Q: What does ωB97M-V/SMD//B3LYP-D4 give for the aqueous cleavage of the Si-C bond of SiF3-CH2Cl (a cluster model of a low-k film, as made or after a plasma) by water (3 further explicit waters, in pure water, associative path) (remark: this method missed its lab check)?
A: The Gibbs energy change from the separated reactants to the first intermediate (adduct) at 25 °C is 13.6 kJ mol⁻¹, the Gibbs free energy of the second intermediate (adduct) relative to the separated reactants at 25 °C is 16.6 kJ mol⁻¹, the TS3 Gibbs energy relative to the separated reactants at 25 °C (Si-C breaks, H transfers) is 134.8 kJ mol⁻¹ and the ΔG of the product complex vs. separated reactants (25 °C) is -87.9 kJ mol⁻¹.

Q: What does ωB97M-V/C-PCM//B3LYP-D4 give for the Si(NH2)3-N(SiH3)2 + NH4⁺/HF2⁻ reaction in water (Si–N cleavage, silicon nitride cluster model) (associative reaction path, 1 M etchant as a preformed complex, 3 added explicit waters) (remark: this method missed its lab check)?
A: The Gibbs energy change from the separated reactants to the first intermediate (adduct) at 25 °C is -10.3 kJ mol⁻¹, the ΔG of TS2 vs. separated reactants (H transfer, 25 °C) is -3.0 kJ mol⁻¹, the Gibbs free energy of the second intermediate (adduct) relative to the separated reactants at 25 °C is 1.6 kJ mol⁻¹ and the ΔG(TS3, Si–F formation) vs. separated reactants at 25 °C is 1.9 kJ mol⁻¹.

Task: estimate the ωB97M-V/C-PCM//B3LYP-D4 result for Si-O bond breaking by aqueous H3PO4 etchant in a SiF3-OB(OH)2 cluster model of BSG (borosilicate glass) (plus 3 explicit H2O, etchant conc. 1 M, proceeding associatively) (remark: this method missed its lab check).
Answer: Gibbs energy change from the separated reactants to the first intermediate (adduct) at 25 °C -0.9 kJ mol⁻¹

Q: What does LC-ωPBE-D3(BJ)/SMD//B3LYP-D4 give for Ga-As bond oxidation in an aqueous medium with Br2 as the oxidizing agent (GaAs represented by a Ga(OH)2(H2O)-AsH2 cluster) (multistep oxidation in 1 M etchant with 3 extra explicit solvent waters) (remark: this method missed its lab check; includes the metal's uptake of water; the metal may hold too few waters)?
A: The Gibbs energy of the first intermediate relative to the separated reactants, with the bond whole and no new group other than water on the metal after the oxidant has split, 25 °C is -162.1 kJ mol⁻¹.